half-monolayer (2×1) phase of O in triply coordinated sites on Mo(110), surface Mo atom (bonded to 2 O and 10 Mo, and to C of the adsorbate; 1.1 Å below the adsorbate-free surface's top heavy atom) beside reacted ZnEt2 (split into C2H5Zn (on Mo) and C2H5 (on Mo)), adsorbate coverage of 0.89 per nm² by RPBE ΔSCF on r2SCAN+rVV10 geometries (remark: its lab check passed, but had no case like this; other products may be lower) → Mo 3d5/2 BE (vs. E_F, one-point calibration to experiment) 228.32 eV, Mo 3d5/2 core-level shift with respect to the substrate line 0.43 eV
Zr(NMe2)4 adsorbed on hydroxylated monoclinic HfO2(-111), with 2.3 terminal OH, 2.3 bridging OH and 2.3 H2O per nm², coverage 0.76 per nm², reacted: ZrC8H26N4 (with H2 from the surface, on O) by ωB97M-V//r2SCAN+rVV10 (remark: not checked against measurements; other products may be lower) → reactive adsorption energy relative to the gas-phase molecule (negative = exothermic) -2.14 eV